Computed values

Within DD-r2SCAN, a Mg substitutional on Si complexed with a Ge substitutional on Si in α-quartz SiO₂ in P3₂21, trigonal (lowest formation energy configuration for each q) (remark: the supercell may bias an open shell's anisotropy; not checked against measurements) is found to have a lowest principal value of the elastic dipole (positive if it expands the crystal) (charge -1, Fermi level at the valence band top) of 0.6 eV, a middle principal value of the elastic dipole (positive if it expands the crystal) (charge -1, Fermi level at the valence band top) of 2.7 eV and a highest principal value of the elastic dipole (positive if it expands the crystal) (charge -1, Fermi level at the valence band top) of 8.6 eV.
Within PBE0-D3(BJ)//ωB97X-D3(BJ), the gas-phase conversion of InF₂I to InFI₂ via protonolysis by HI with release of HF is found to have a reaction enthalpy at 298 K of -92.2 kJ/mol.
Within r2SCAN+rVV10, a Co atom (in C6H5CoO; bonded to 6 C, and to 3 Cu of the surface) of the adsorbed product of the step CoCp(CO)2 → Co(C5H5)(CO)* + CO* on clean Cu(111) surface (θ = 1.14 nm⁻²) (remark: not fully relaxed in its magnetic state; the product may have lower forms) is found to have a shortest bond length Co-C of 1.73 Å, a longest bond length Co-C of 2.12 Å, a shortest bond length Co-Cu (to the surface) of 2.46 Å, a longest bond length Co-Cu (to the surface) of 2.48 Å and a height above the adsorbate-free surface's top heavy atom of 2.0 Å.
Y-doped ZnO (P63mc, 1.39% of Zn sites substituted, 5.9×10²⁰ cm⁻³) (neutral dopants in a periodic supercell, undoped r2SCAN lattice parameters, without SOC) was studied in TASK on r2SCAN geometries (remark: not checked against measurements), where its shift of the valence band edge on doping (aligned at the host's cores) equals -0.013 eV, its spectral weight kept by the valence band edge equals 96 %, its share of the valence band edge on Y equals 0.0 %, its shift of the conduction band edge on doping (aligned at the host's cores) equals -0.007 eV, its spectral weight kept by the conduction band edge equals 98 % and its share of the conduction band edge on Y equals 0.8 %.
An O atom (bonded to 1 In and 3 Zn at 1.96 to 2.24 Å) in amorphous In-Zn mixed oxide with a molar In-to-Zn ratio of 1:5 (pristine structure from quench run 6) was studied in r2SCAN with semicore states (remark: such values missed their lab check; a learned potential made the glass), where its quadrupole coupling C_Q of ¹⁷O equals 3.53 MHz.
amorphous In-Zn oxide (In:Zn = 1:1) (defect-free) was studied in r2SCAN with semicore states (remark: such values missed their lab check, which had only other elements; a learned potential made the glass), where its mean size of the quadrupole coupling C_Q of ¹¹⁵In (mean over 7 quenched samples) equals 215 MHz, its mean size of the quadrupole coupling C_Q of ¹¹⁵In (lowest of 7 quenched samples) equals 193 MHz, its mean size of the quadrupole coupling C_Q of ¹¹⁵In (highest of 7 quenched samples) equals 224 MHz and its scatter (1σ) of the mean size of the quadrupole coupling C_Q of ¹¹⁵In (over 7 quenched samples) equals 11 MHz.
Within r2SCAN+rVV10, the reaction O-H* + GaMe3 → O-GaMe2* + CH4 (first ligand exchange) on amorphous InGaZnO₄ with a surface OH density of 6.9 nm⁻² (computational cell spanning 1.16 nm^2) (remark: one patch of a glass that a learned potential made) is found to have a highest occupied level of the slab (after the step, with any gaseous product gone, relative to vacuum) of -6.00 eV, a lowest unoccupied level of the slab (after the step, with any gaseous product gone, relative to vacuum) of -4.17 eV and a change in the cell's outward dipole (after the step, with any gaseous product gone, from the surface before the step) of -0.11 e Å.
Within optB86b-vdW on r2SCAN geometries, an interstitial Sn atom in WN in Pm3̄m, cubic (remark: not checked against measurements; it pushes an atom of W off its site) is found to have a solution energy (against bulk Sn) of 4.56 eV.
The recoil ejection of SiHBr2 from the surface of pristine Si(100) in the p(2×2) buckled-dimer reconstruction after an uptake of 6.8 HBr nm⁻² (recoil: 3.642 eV to whole SiHBr₂, direction: outward normal, surface attachment: 1 Si-Si bond, depth of group's Si below highest atom: 1.29 Å, cell: 1.18 nm², temperature: 0 K, one trajectory) was studied in r2SCAN molecular dynamics, where its rise of the SiHBr2 (at 27.19 fs) equals 0.510 Å, its rise of the SiHBr2 (at 57.99 fs) equals 1.02 Å, its rise of the SiHBr2 (at 95.39 fs) equals 1.52 Å, its rise of the SiHBr2 (at 148.19 fs) equals 2.00 Å and its rise of the SiHBr2 (at 297.79 fs) equals 2.50 Å.
Within r2SCAN+rVV10, Re on Mg's site in MgZnSe2 in P-4m2 (an ordered alloy) (remark: the spin is unsure) is found to have a unpaired electrons (charge +3) of 2, a unpaired electrons (charge +2) of 1, a unpaired electrons (charge +1) of 0.0, a unpaired electrons (charge 0) of 1, a local moment on the Re atom (charge +3, in its PAW sphere) of 1.41 μB and a local moment on the Re atom (charge +2, in its PAW sphere) of 0.75 μB.
An O atom (bonded to 2 Ga and 1 Zn; 2.68 Å from the defect) at an O vacancy (charge 0; the missing O was bonded to 2 Ga and 1 Zn; nearest metals Ga at 1.5 Å, Ga at 1.7 Å, Ga at 3.5 Å, Ga at 3.6 Å and Zn at 3.6 Å) in amorphous Ga-Zn mixed oxide with a molar Ga-to-Zn ratio of 1:1 was studied in HSE06 on r2SCAN geometries (remark: such values missed their lab check; a learned potential made the glass; includes a lasting rearrangement of the glass), where its quadrupole coupling C_Q of ¹⁷O equals 5.23 MHz.
An Au substitutional on Mo in 2H-MoSe₂ (chemical potentials referenced to the elemental phases) was studied in HSE06 (remark: a hybrid suits this metal reservoir poorly; not checked against measurements), where its formation energy with Fermi level in mid gap equals 5.81 eV, its most stable charge with Fermi level in mid gap equals -1 e, its formation energy with Fermi level at valence band top (charge +1) equals 5.65 eV, its formation energy with Fermi level at valence band top (charge 0) equals 5.88 eV and its formation energy with Fermi level at valence band top (charge -1) equals 6.51 eV.
Within r2SCAN, H interstitial in an amorphous In-Sb mixed oxide (In:Sb = 5:1 by moles of metal) (charge +1, H bonded to an O whose In neighbours lie at 2.13, 2.21, 2.29 Å, next O at 1.88 Å from the H) (remark: a learned potential made the glass; this method's wavenumbers just missed their lab check) is found to have a harmonic O-H stretch wavenumber of 3502 cm-1, a O-H bond length of 0.978 Å and a Bader charge of H of 0.61 e.
Pr-substituted polar orthorhombic Hf₀.₅Zr₀.₅O₂ with Pr on 12.5% of cation sites and 3.12% of the O sites vacant to compensate it (cell and ions relaxed to zero stress, single Hf₁₄Zr₁₄Pr₄O₆₂ SQS cell) was studied in r2SCAN (remark: not checked against measurements), where its Hill bulk modulus equals 190 GPa and its Hill shear modulus equals 85 GPa.
Within binary-encounter-Bethe (BEB) theory on G0W0 levels//ωB97X-D3(BJ), gaseous SiMe3Cl (name: chlorotrimethylsilane) (remark: not checked against measurements) is found to have an electron energy at the peak of the ionization cross section of 69 eV.
Within r2SCAN, an O atom (bonded to 1 Ga and 2 Zn; 3.01 Å from the defect) (the lower in shift of 2 such) at an O vacancy holding one H (charge -1; as H on metal; the missing O was bonded to 1 Ga and 2 Zn; nearest metals Ga at 1.8 Å, Zn at 1.9 Å, Zn at 2.5 Å, Ga at 2.9 Å and Zn at 3.4 Å) in amorphous multicomponent oxide with In, Ga and Zn cations in a mole ratio of 1:3:6 (remark: not checked against measurements; a learned potential made the glass; it may ionize in a larger cell; metals trap two of the electrons, and in HSE06 such forms are almost never as stable as charge +1; without the cell's charged background, about 0.2 eV higher per unit of positive charge; with the core hole its sign may differ) is found to have an initial-state O 1s binding-energy shift (relative to its element's mean in the defect-free film) of -0.37 eV and an initial-state O 1s binding-energy shift (relative to the same atom without the defect) of 0.07 eV.